Computed values

- MgC2N4H2 [P-4, #81]: DFT-PBE formation energy per atom -0.24 eV atom⁻¹